1. monoclinic V2ZnMg2O8 (C2/m): r2SCAN transverse elastic wave velocity in the polycrystal 4.002 km s⁻¹, Debye characteristic temperature from elastic data 597.7 K
2. monoclinic Lu3YS4Te2 (C2): PBEsol (remark: doubtful: it relaxed to a cell whose proportions differ from the given one's by over 8%) transverse elastic wave velocity in the polycrystal 2.111 km s⁻¹, Debye characteristic temperature from elastic data 231.2 K
3. Ru2Ni7PtPd2 (I4mm): PET-OMat-S (machine-learned potential) transverse elastic wave velocity in the polycrystal 2.843 km s⁻¹, Debye characteristic temperature from elastic data 407.6 K
4. rhombohedral Lu3TeSe2H3 (R32): r2SCAN transverse elastic wave velocity in the polycrystal 2.658 km s⁻¹, Debye characteristic temperature from elastic data 342.4 K
5. orthorhombic HgCd3Se2S2 (Amm2): r2SCAN transverse elastic wave velocity in the polycrystal 1.633 km s⁻¹, Debye characteristic temperature from elastic data 182.1 K
6. orthorhombic YLaSi2 (Amm2): MACE-MPA-0 (machine-learned potential) transverse elastic wave velocity in the polycrystal 3.068 km s⁻¹, Debye characteristic temperature from elastic data 351.5 K
7. rhombohedral HfMg2GeO6 (R3): SevenNet-0 (machine-learned potential) transverse elastic wave velocity in the polycrystal 3.472 km s⁻¹, Debye characteristic temperature from elastic data 519.8 K
8. rhombohedral In6Au2AgNi3Pd3 (R3): PET-OMat-S (machine-learned potential) transverse elastic wave velocity in the polycrystal 1.696 km s⁻¹, Debye characteristic temperature from elastic data 214.6 K
9. Hf10Zn4AlGa (Cmmm): PET-MAD-S 1.6 (machine-learned potential) transverse elastic wave velocity in the polycrystal 1.961 km s⁻¹, Debye characteristic temperature from elastic data 245.6 K
10. SrAs2Se2S2 (P1): MACE-MPA-0 (machine-learned potential) transverse elastic wave velocity in the polycrystal 1.544 km s⁻¹, Debye characteristic temperature from elastic data 166.5 K
11. rhombohedral Sn4S7O (R3m): MACE-MPA-0 (machine-learned potential) transverse elastic wave velocity in the polycrystal 2.505 km s⁻¹, Debye characteristic temperature from elastic data 291.8 K
12. Mn2FeCo7 (P1): MEAM (force field) transverse elastic wave velocity in the polycrystal 2.393 km s⁻¹, Debye characteristic temperature from elastic data 359.1 K
13. monoclinic Zn2AgCu3Si2Te8 (C2): SevenNet-l3i5 (machine-learned potential) transverse elastic wave velocity in the polycrystal 1.832 km s⁻¹, Debye characteristic temperature from elastic data 201.2 K
14. monoclinic Pt5Te (C2/m): PBEsol transverse elastic wave velocity in the polycrystal 1.415 km s⁻¹, Debye characteristic temperature from elastic data 189.3 K